Calculated properties

r2SCAN meta-GGA predicts that In on the Cr site in Cr2Ti (Fd-3m, #227) (1 in 16) has a density of states within about 0.4 eV of the Fermi energy of 0.804 states/eV per atom. r2SCAN meta-GGA gives Al2YbGe2 (0001) (P-3m1, #164) (13.5 Å film) (remark: 4f levels left out) a CBM depth below vacuum of 4.10 eV.